r²SCAN gives RbBaF3 (space group Pnma) a crystallographic density Dx of 4.05 g cm⁻³, an energy above the lowest-energy combination of other phases of 77 meV/atom and an E_coh of 4.67 eV atom⁻¹.
r²SCAN+rVV10 predicts that GaS4TlZn (space group No. 82) has an average volume per atom of 23 Å³/atom.
PBE gives a (101)-oriented surface of CeLa (space group No. 129) a surface energy of 0.8 J/m2.
HSE06 predicts that cesium dichloroiodate (space group No. 166) has a computed bandgap of 3.3 eV.